Computed values

transition-state theory on optB88-vdW//r²SCAN+rVV10 predicts that the reaction O-H* + MoO2Cl2 → O-MoO2Cl* + HCl at a full inhibitor layer of butylamine (bound by BuNH2 + OH* → C4H10N* + H2O; 3.6 per nm²) on amorphous Al₂O₃ with 7.2 OH/nm² (1.11 nm² surface unit cell, gas-phase pressure of 10 Pa) (remark: not checked against measurements; an unconfirmed saddle; one patch of a glass that a learned potential made; the separated products may be too high; the slab has a lower form; with estimated vibrations) has a log10(net TOF / s⁻¹) at 250 °C, without competing reactions of 2.5, a log10(net TOF / s⁻¹) at 400 °C, without competing reactions of 1.8 and a log10(net TOF / s⁻¹) at 550 °C, without competing reactions of 1.3.